When the 121Sb Mössbauer parameters of BaEuMgSb2 [Cmc21] is calculated with r2SCAN+rVV10, the mean isomer shift against InSb is 1.32 mm/s.
We ran DFT (r2SCAN) on NbFeCo2 [P4/mmm] and found that its magnetisation is 1.42 T and its spin polarisation at Fermi level is 2 %.